Simulation summary

| compound | space group | case | functional | remark | result |
|---|---|---|---|---|---|
| ordered Hf$_{0.5}$Zr$_{0.5}$O$_{2}$ | Pc | point defect H$_\text{i}$, polar orthorhombic phase, Hf and Zr in alternate (001) planes, charge 0, spin 1/2, about C1 symmetry, nucleus: Zr with 7 O at 2.03 to 2.29 Å, 3.55 Å from the atom with the most spin | DD-PBE0 on HSE06 geometries | hardly checked against measurements for such a metal; this charge is never the stable one; the orbital term is left out, and may be large; the isotropic part lacks core polarization | ⁹¹Zr dipolar hyperfine term T (A∥ = a$_{iso}$ + 2T) -0.71 MHz |
| an extra Ru atom in amorphous Ta2O5 | - | charge 0, mean over cells' lowest sites | HSE06 on r²SCAN geometries | not checked against measurements; a learned potential made the glass | insertion energy relative to an isolated Ru atom -2.91 eV |
| gas-phase dissociative electron attachment e⁻ + Ru(MeCp)H → RuH⁻ + MeCp | - | - | r²SCAN-D4//ωB97X-D3(BJ) | not checked against measurements | thermochemical threshold E$_{th}$(0 K) 2.94 eV |
| [MoO$_{3}$(C$_{6}$H$_{5}$O)]− in water | - | tetrahedral, singlet, ligand bound by 1 phenolic O; ligand, in any protonation state: phenolate | ωB97M-V/SMD//B3LYP-D4 with no outer waters | - | highest occupied molecular orbital (HOMO) energy -8.607 eV; E(LUMO) (may correspond to a diffuse state) 0.877 eV; continuum solvation energy -253.3 kJ/mol; dipole moment (origin at the center of mass) 10.56 D |